formula & system & theory & remark & result \\
\hline
H-terminated Si(100)-(2×1) with one H per dimer atom & reaction Si-H* + Si(nPr)(OMe)3 → Si-Si(nPr)(OMe)2* + MeOH (ligand exchange on a hydrogen-ended surface), slab model with a 1.18 nm² lateral cell & r2SCAN+rVV10 & not checked against measurements & Ea from the adsorbed state 1.87 eV; ETS − E(separated reactants) 1.38 eV; ΔE‡_rev (adsorbed products) 1.09 eV; max(Ej − Ei) over all states i and later states j of the reaction path, including the desorbed state 1.87 eV \\
SiO2(101) (α-cristobalite) with a surface hydroxyl density of 4.9 nm⁻² in the form of single silanols & etch step (*O)3Si(OH) + H2O(g) → (*O)2Si(OH)2 + *OH (H2O breaking the Si-O back bond), periodic surface cell, 1.63 nm² in area & ωB97M-V//r2SCAN+rVV10 with a CCSD(T) cluster correction & r2SCAN+rVV10 missed its lab check on barriers & Ea from the adsorbed state 1.85 eV; ETS − E_separated reactants 1.19 eV; backward reaction barrier 0.78 eV \\